DFT results

* tetragonal WO3 (tungsten(VI) oxide) [P-42_1m], neutral Vac_{W} center, 32-atom cell: LDA mean outward shift of the defect site's first shell of neighbours -0.352 Å, largest shift of a host atom 2.333 Å
* orthorhombic As2 Ge1 K2 [Ibam], neutral Vac_{As} center, 30-atom cell: PBEsol mean outward shift of the defect site's first shell of neighbours -0.154 Å, largest shift of a host atom 0.243 Å
* In3PAsSb [Imm2], neutral In vacancy (next to 2 As and 2 P), 30-atom cell: r2SCAN mean outward shift of the defect site's first shell of neighbours -0.205 Å, largest shift of a host atom 0.312 Å
* GeSi3O8 [P2/m], neutral Ge-on-Si antisite (site 2 of 2), 72-atom cell: PBE mean outward shift of the defect site's first shell of neighbours 0.077 Å, largest shift of a host atom 0.086 Å
* monoclinic Ge1 O8 Si1 Zr2 [C2], neutral Vac_{Zr} center (site 2 of 2), 24-atom cell: r2SCAN mean outward shift of the defect site's first shell of neighbours 0.199 Å, largest shift of a host atom 0.505 Å
* C15 ZrMn2 [Fd-3m], neutral Mn-on-Zr antisite, 24-atom cell: PBEsol mean outward shift of the defect site's first shell of neighbours -0.047 Å, largest shift of a host atom 0.082 Å
* MgMnTe2 [P3m1], neutral Mn-on-Mg antisite (site 3 of 3), 36-atom cell: PBEsol mean outward shift of the defect site's first shell of neighbours -0.075 Å, largest shift of a host atom 0.080 Å
* monoclinic Cd2 Mg1 O6 Zn3 [C2], neutral Vac_{Zn} center (site 1 of 2), 36-atom cell: PBE mean outward shift of the defect site's first shell of neighbours 0.367 Å, largest shift of a host atom 0.408 Å
* MoSeS [P-3m1], neutral S-on-Mo antisite (next to 6 Se), 36-atom cell: r2SCAN+D3(BJ) mean outward shift of the defect site's first shell of neighbours 0.132 Å, largest shift of a host atom 0.230 Å
* Mg2TiGeO6 [R3], neutral Ge-on-Mg antisite (site 2 of 2), 40-atom cell: r2SCAN mean outward shift of the defect site's first shell of neighbours 0.090 Å, largest shift of a host atom 0.128 Å
* TaNb2CN2 [Immm], neutral Nb vacancy, 30-atom cell: PBEsol mean outward shift of the defect site's first shell of neighbours 0.006 Å, largest shift of a host atom 0.120 Å
* NiTe2 [Pa-3], neutral Te vacancy, 24-atom cell: PBEsol mean outward shift of the defect site's first shell of neighbours 0.132 Å, largest shift of a host atom 0.160 Å
* trigonal ZnO (zinc oxide) [P3m1], neutral Vac_{O} center, 36-atom cell: LDA mean outward shift of the defect site's first shell of neighbours -0.221 Å, largest shift of a host atom 0.255 Å
* hexagonal lithium iodate, neutral Li_{I} center, 30-atom cell: PBE mean outward shift of the defect site's first shell of neighbours 0.338 Å, largest shift of a host atom 0.872 Å
* orthorhombic ordered Zr0.5Ti0.5Si2 [Amm2], neutral Vac_{Si} center (site 2 of 4), 30-atom cell: PBEsol mean outward shift of the defect site's first shell of neighbours -0.038 Å, largest shift of a host atom 0.246 Å
* L10 CoPt [P4/mmm], neutral Vac_{Pt} center, 32-atom cell: PBEsol mean outward shift of the defect site's first shell of neighbours -0.057 Å, largest shift of a host atom 0.060 Å
* monoclinic Li2 Si3 Zn1 [Cm], neutral Vac_{Li} center (10-fold site), 24-atom cell: PBE mean outward shift of the defect site's first shell of neighbours -0.040 Å, largest shift of a host atom 0.119 Å
* ZnFe2O4 [I41/amd], neutral O vacancy, 28-atom cell: PBE mean outward shift of the defect site's first shell of neighbours 0.268 Å, largest shift of a host atom 0.568 Å
* monoclinic Ge1 Si2 [Cm], neutral Vac_{Si} center (site 8 of 8), 36-atom cell: PBE mean outward shift of the defect site's first shell of neighbours -0.086 Å, largest shift of a host atom 0.587 Å
* hexagonal Hf1 Mo1 N2 [P-6m2], neutral Vac_{Mo} center, 32-atom cell: r2SCAN mean outward shift of the defect site's first shell of neighbours 0.179 Å, largest shift of a host atom 0.326 Å
* trigonal Al1 As1 In2 P2 [P3m1], neutral Vac_{In} center (next to 1 As and 3 P), 24-atom cell: r2SCAN mean outward shift of the defect site's first shell of neighbours -0.231 Å, largest shift of a host atom 0.364 Å
* monoclinic Al1 Ga2 Sb3 [Cm], neutral Vac_{Sb} center (next to 2 Al and 2 Ga), 30-atom cell: r2SCAN mean outward shift of the defect site's first shell of neighbours -0.345 Å, largest shift of a host atom 0.664 Å
* trigonal Mo1 N2 Ta1 [P-3m1], neutral Ta_{Mo} center, 36-atom cell: PBE mean outward shift of the defect site's first shell of neighbours -0.003 Å, largest shift of a host atom 0.033 Å
* Hf3Sn3N8 [R-3m], neutral Sn vacancy (6-fold site), 28-atom cell: PBEsol mean outward shift of the defect site's first shell of neighbours 0.136 Å, largest shift of a host atom 0.139 Å
* spinel zinc gallate, neutral Vac_{Zn} center, 28-atom cell: PBEsol mean outward shift of the defect site's first shell of neighbours 0.106 Å, largest shift of a host atom 0.110 Å
* monoclinic Nb1 O4 V1 [P2_1/c], neutral Va_{Nb} center, 36-atom cell: PBEsol mean outward shift of the defect site's first shell of neighbours 0.161 Å, largest shift of a host atom 0.247 Å
* Mo2SSe3 [P3m1], neutral Se vacancy (site 2 of 3), 24-atom cell: PBE+D3(BJ) mean outward shift of the defect site's first shell of neighbours -0.048 Å, largest shift of a host atom 0.059 Å
* cubic ordered HgTe0.25S0.75 [P-43m], neutral Vac_{S} center, 32-atom cell: PBEsol mean outward shift of the defect site's first shell of neighbours 0.118 Å, largest shift of a host atom 0.792 Å
* rhombohedral C1 N1 Ti1 Zr1 [R3m], neutral Vac_{Ti} center, 28-atom cell: r2SCAN mean outward shift of the defect site's first shell of neighbours 0.135 Å, largest shift of a host atom 0.152 Å
* rhombohedral ordered Sr0.75Ca0.25Si2 [R32], neutral Vac_{Si} center (site 2 of 2), 24-atom cell: r2SCAN mean outward shift of the defect site's first shell of neighbours -0.032 Å, largest shift of a host atom 0.406 Å
* beta-Si3N4 [P63/m], neutral N vacancy (site 1 of 2), 28-atom cell: r2SCAN mean outward shift of the defect site's first shell of neighbours -0.078 Å, largest shift of a host atom 0.080 Å
* orthorhombic Co3 Ni1 Si8 [Cmmm], neutral Vac_{Co} center (site 1 of 2), 24-atom cell: PBEsol mean outward shift of the defect site's first shell of neighbours -0.030 Å, largest shift of a host atom 0.072 Å